Simulation summary

RPBE//r²SCAN+rVV10 run on α-quartz SiO₂(0001) at an F density of 9.7 per nm², etch step (*O)2SiF2 + Cl(g) → (*O)SiClF2 + *O• (Cl• breaking the Si-O back bond, from the Si side), lateral cell area of 1.44 nm² (remark: r2SCAN+rVV10 missed its lab check on barriers; semilocal DFT tends to lower or remove radicals' barriers) finished: activation energy E_a, referenced to the adsorbed state = 1.28 eV, E_a,rev = 0.17 eV, overall barrier (largest rise from any state to a later one) = 1.37 eV